Q: What does r2SCAN+SOC give for LaMg2NbN4 (space group Pmn2_1, no. 31)?
A: The valence-band spin splitting Δ_v is 5 meV, the coefficient α of the SOC-induced valence-band spin splitting is 0.15 eV Å and the energy separation of the spin-split conduction bands is 0.00 meV.

Task: estimate the r2SCAN+SOC result for C26H34Br2N2 (space group P-1, no. 2).
Answer: valence-band spin splitting Δ_v 0.00 meV, coefficient α of the SOC-induced valence-band spin splitting 0.00 eV Å, energy separation of the spin-split conduction bands 0.00 meV and conduction band spin splitting parameter α_c 0.00 eV Å

Task: estimate the r2SCAN+SOC result for NaLiTa2S4 (space group P-3m1, no. 164).
Answer: valence-band spin splitting Δ_v 0.00 meV, coefficient α of the SOC-induced valence-band spin splitting 0.00 eV Å, energy separation of the spin-split conduction bands 0.00 meV and conduction band spin splitting parameter α_c 0.00 eV Å

Task: estimate the r2SCAN+SOC result for K2Ca(TeO3)2 (space group R-3m).
Answer: valence-band spin splitting Δ_v 0.00 meV, coefficient α of the SOC-induced valence-band spin splitting 0.00 eV Å, energy separation of the spin-split conduction bands 0.00 meV and conduction band spin splitting parameter α_c 0.00 eV Å

Q: What does r2SCAN+SOC give for Ac2BrF5 (space group Immm, no. 71)?
A: The valence-band spin splitting Δ_v is 0.00 meV, the coefficient α of the SOC-induced valence-band spin splitting is 0.00 eV Å, the energy separation of the spin-split conduction bands is 0.00 meV and the conduction band spin splitting parameter α_c is 0.00 eV Å.

Task: estimate the r2SCAN+SOC result for KZnScS3 (space group Cmcm, no. 63).
Answer: valence-band spin splitting Δ_v 0.00 meV, coefficient α of the SOC-induced valence-band spin splitting 0.00 eV Å, energy separation of the spin-split conduction bands 0.00 meV and conduction band spin splitting parameter α_c 0.00 eV Å

Task: estimate the r2SCAN+SOC result for BaCdGeS4 (space group Fdd2, no. 43).
Answer: valence-band spin splitting Δ_v 0.00 meV and energy separation of the spin-split conduction bands 0.00 meV

Q: What does r2SCAN+SOC give for Fr2SeCl4 (space group I4/mmm, no. 139)?
A: The valence-band spin splitting Δ_v is 0.00 meV, the coefficient α of the SOC-induced valence-band spin splitting is 0.00 eV Å, the energy separation of the spin-split conduction bands is 0.00 meV and the conduction band spin splitting parameter α_c is 0.00 eV Å.

Q: What does r2SCAN+SOC give for C14H18N4O4S2 (space group P-1, no. 2)?
A: The valence-band spin splitting Δ_v is 0.00 meV, the coefficient α of the SOC-induced valence-band spin splitting is 0.00 eV Å, the energy separation of the spin-split conduction bands is 0.00 meV and the conduction band spin splitting parameter α_c is 0.00 eV Å.

Q: What does r2SCAN+SOC give for MgAsS2Br (space group C2/m, no. 12)?
A: The valence-band spin splitting Δ_v is 0.00 meV, the coefficient α of the SOC-induced valence-band spin splitting is 0.00 eV Å, the energy separation of the spin-split conduction bands is 0.00 meV and the conduction band spin splitting parameter α_c is 0.00 eV Å.

Q: What does r2SCAN+SOC give for Li2S5O16 (space group C2/c, no. 15)?
A: The valence-band spin splitting Δ_v is 0.00 meV, the coefficient α of the SOC-induced valence-band spin splitting is 0.00 eV Å, the energy separation of the spin-split conduction bands is 0.00 meV and the conduction band spin splitting parameter α_c is 0.00 eV Å.

Q: What does r2SCAN+SOC give for Ba2Ca(BO3)2 (space group R-3m, no. 166)?
A: The valence-band spin splitting Δ_v is 0.00 meV, the coefficient α of the SOC-induced valence-band spin splitting is 0.00 eV Å, the energy separation of the spin-split conduction bands is 0.00 meV and the conduction band spin splitting parameter α_c is 0.00 eV Å.